| Formula | Space group | Case | Method | Remark | Result | lab value |
|---|---|---|---|---|---|---|
| LiMg2BeGa3Te8 | P-4 | - | r²SCAN | - | elastic shear modulus 18 GPa; Young's modulus (Y) 45 GPa | - |
| RaSc2Os | P4/nmm, #129 | (001) slab | r²SCAN | - | work function φ 2.52 eV | - |
| SnTa2O6 | Pnma | - | r²SCAN | - | calculated VBM–CBM gap 2.71 eV | - |
| Mg2SiO4 | Fd-3m, #227 | Ag interstitial | r2SCAN, against HSE06's band edges | - | donor level below the CBM 2.05 eV; acceptor transition level relative to the valence band maximum 6.12 eV; trap depth of the deepest defect level, relative to the nearest band edge 2.05 eV | - |
| WMoO6 | P21/c | - | r2SCAN+rVV10 | - | ΔHf -2.16 eV/atom | - |
| Pa3AsN4 | P4/mmm, #123 | temperature: 1600 | PET-MAD corrected by r2SCAN, by heating in classical dynamics | - | onset temperature of the first change in average crystal symmetry in MD heating runs using a DFT-corrected machine-learning potential 150 K | - |
| Y2Th4SnSe12 | C2/m | element: Se | r2SCAN+rVV10 | - | Se vacancy formation energy E_vac at the surface 4.63 eV | - |
| Cu16Al16SnTe15S16 | P1 | no spin | B3LYP | - | calculated VBM–CBM gap 1.74 eV | - |
| Nb2SiSe4Cl3 | R3 | - | optB86b-vdW | - | atomic volume 25.3 Å3/atom | - |
| TaB | Cmcm | - | GGA-PBEsol | - | mass density 14.34 g cm⁻³; ΔE vs. competing phases -65 meV per atom; density of states at the Fermi level 0.22 per eV per atom | density = 14 g/cm³ (CrB type, pycnometer) |
| KSc3O5 | Pnma, #62 | - | r²SCAN | - | magnetization M 0.00 μB/atom | - |
| Zn5In4Ga4S17 | I-4, #82 | - | r2SCAN+rVV10 | - | elastic shear modulus 26 GPa; Young's modulus (Y) 67 GPa | - |
| ZnBe2N2 | R-3m | - | r²SCAN | - | magnetization M 0.00 μB/atom | - |
| Nb3Cu2Tl2 | P4/mmm, #123 | - | r2SCAN+U | - | atomic volume 19.3 Å3/atom | - |
| MnCoAl2 | R-3m, #166 | - | r²SCAN | the magnetic order is undecided | site magnetic moment (max.) 2.63 Bohr magnetons; saturation magnetic polarisation Js 0.41 T; magnitude of the spin polarisation P at the Fermi energy 47 %; lowest energy among non-FM spin configurations, referenced to FM -33 meV per magnetic atom | - |
| CsGe2Ta8Te8 | C222, #21 | without spin polarization | r2SCAN+rVV10 | - | atomic volume 27.7 Å3/atom | - |
| HoNiGe3 | Cmmm, #65 | (131) slab, without spin polarization | r²SCAN | - | work function φ 4.11 eV | - |
| Cs5RbPtTe2 | Pm, #6 | (111) slab | r2SCAN+rVV10 | - | surface energy γ 0.29 J/m^2 | - |
| ordered Cd0.375Zn0.625O | Pmc21, #26 | - | HSE | - | atomic volume 13.4 Å3/atom | - |
| LaRh2As | Cmcm, #63 | - | r2SCAN+rVV10 | - | magnetization M 0.00 μB/atom | - |
| CsHf15N18 | P-62m, #189 | - | r2SCAN+rVV10 | - | mass density 10.55 g cm⁻³; cohesion energy 7.38 eV/atom; density of states at the Fermi level 0.095 per eV per atom | - |
| ZrGa | Cmcm | (101) surface | r²SCAN | - | surface energy γ 1.74 J/m^2 | - |
| MoTeSe | P-6m2 | - | r2SCAN+rVV10 | - | elastic shear modulus 33 GPa; Young's modulus (Y) 79 GPa | - |
| Yb2NiZnSn2 | Pmc21, #26 | - | r²SCAN | - | magnetization M 0.00 μB/atom | - |